Formula, Space group, Theory, Remark, ω_max(Γ) [cm^-1]
Al2Ga4O9, "P-3c1, No. 165", r²SCAN, without LO-TO splitting, 756
Fe12LaO19, "P6_3/mmc, No. 194", r2SCAN+U, has imaginary modes; without LO-TO splitting, 724
PdAgBa3O6, "R-3c, No. 167", r²SCAN, has imaginary modes; without LO-TO splitting, 536
ScIr3Si7, R-3c, r²SCAN, without LO-TO splitting, 454